Simulation summary

## YAlS3 (yttrium aluminum sulfide) (No. 62), (1 0 1)-oriented surface
DFT-r2SCAN results
surface energy: 0.70 J/m²

## PbO (lead oxide) (No. 148), (11-20)-oriented surface
DFT-r2SCAN results
surface energy: 0.18 J/m²

## Bi2TiO5 (bismuth titanium oxide) (No. 4), (1 1 4)-oriented surface
DFT-r2SCAN results
surface energy: 0.68 J/m²

## 3R-MoSe2 (11-20) surface (No. 160)
r²SCAN+rVV10 results
surface energy: 1.88 J/m²